Calculated properties

Compound  Symmetry  System  Functional  Remark  Result
ZrN  Fm-3m  randomly placed O atoms on N sites, 12.0 per 100 lattice sites, or 24% of the N sites  DFT-PBEsol  -  root mean square deviation (RMSD) of atomic positions from the lattice sites 0.05 Å; largest principal strain against the perfect crystal at equal volume (in any cell, uncertain by up to 2 points) 0.2 %
amorphous indium gallium zinc oxide with an atomic ratio of In:Ga:Zn = 10:1:1  -  O atom (bonded to 3 In and 1 Zn; 3.51 Å from the defect) at interstitial H (charge -1; as H on metal; nearest metals In at 1.7 Å, In at 2.2 Å, Zn at 2.3 Å, Zn at 3.4 Å and In at 3.5 Å)  LAK on r2SCAN geometries  such values missed their lab check; a learned potential made the glass; usually not the lowest form at this charge; includes a lasting rearrangement of the glass  ¹⁷O quadrupolar coupling constant C_Q 2.68 MHz
a-Si3N4 slab terminated by NH2 (4.3 nm⁻²) and NH (4.3 nm⁻²)  -  reaction Hacac → acac* + H* (by O-H scission, opening one of the surface's Si-N bonds; Hacac = acetylacetone (enol)), lateral cell area 1.16 nm², under 10 Pa of gas  transition-state theory on r2SCAN+rVV10  this method missed its lab check on sticking probabilities; its edge-sharing tetrahedra may be unusually reactive; one patch of a glass that a learned potential made; the slab has a lower form; with estimated vibrations  log10 of the prefactor of the reaction from the adsorbed state in s⁻¹ at 250 °C 11.6; log10[k(250 °C)/s⁻¹] for the adsorbed precursor state reacting 8.5
a-Al2O3 with an OH site density of 7.2 sites/nm²  -  reaction O-H* + Mo(NtBu)2(NMe2)2 → O-Mo(NtBu)2(NMe2)* + HNMe2 (Mo(NtBu)2(NMe2)2 = bis(tert-butylimido)bis(dimethylamido)molybdenum) at a full inhibitor layer of acetylacetone (enol) (bound by Hacac + OH* → C5H7O2* + H2O; 3.6 per nm²), lateral cell area 1.11 nm², under 10 Pa of gas  transition-state theory on HSE06-D3(BJ)//r2SCAN+rVV10  not checked against measurements; a surface atom is drawn up, over an unknown barrier; an unconfirmed saddle; crowded by its periodic images; one patch of a glass that a learned potential made; the slab has a lower form; with estimated vibrations  Arrhenius Ea of the reaction from the adsorbed state at 250 °C 1.80 eV; log10[k(250 °C)/s⁻¹] for the adsorbed precursor state reacting -7.3